Computed values

beta-SiC, selenium-on-carbon substitution, N$_{defect}$ = 1e20 cm^-3, charge state +2, free-carrier scattering omitted; PBEsol (partly with r2SCAN force constants) + T-matrix and Boltzmann transport (remark: the same calculation in r2SCAN missed its lab check on dopants that give free carriers; the defect's scattering is probably a little low); average defect scattering rate of 2 THz phonons from the force-constant difference alone 0.085 ns⁻¹; average defect scattering rate of 3 THz phonons from the force-constant difference alone 0.50 ns⁻¹; average defect scattering rate of 4 THz phonons from the force-constant difference alone 1.9 ns⁻¹; average defect scattering rate of 6 THz phonons from the force-constant difference alone 19 ns⁻¹; average defect scattering rate of 8 THz phonons from the force-constant difference alone 130 ns⁻¹; average defect scattering rate of 12 THz phonons from the force-constant difference alone 60 ns⁻¹